Computed values

[HSE06+D3(BJ)] trigonal NbMoSSe3 (P3m1): formation enthalpy = -0.93 eV/atom